Simulation summary

compound	system	theory	remark	integrated IR absorption intensity per cell, polarised along the surface normal [km/mol]
NH$_{2}$-terminated α-cristobalite SiO$_{2}$(101) (4.9 NH$_{2}$/nm²)	band of the twist of NH2 bonded to Hf and Si (the higher in wavenumber of 2 such; one mode per cell) at the reacting site after the step N-H* + HfCl4 → N-HfCl3* + HCl, simulation cell of 1.6 nm²	HSE06-D3(BJ)	not checked against measurements; one of several forms of this termination; the product may have lower forms	8.2
β-Si$_{3}$N$_{4}$(0001) covered with NH$_{2}$ (6.0 nm⁻²) and NH (6.0 nm⁻²)	band of the rock of CH3 bonded to Si (the highest in wavenumber of 3 such; 2 modes per cell) at the reacting site after the step N-H* + SiMe3Cl → N-SiMe2Cl* + CH4, simulation cell of 1.5 nm²	HSE06-D3(BJ)	not checked against measurements; the product may have lower forms	6.0